Cu2GaBS4 (I-4) by HISS -> theoretical minimum direct band gap 3.525 eV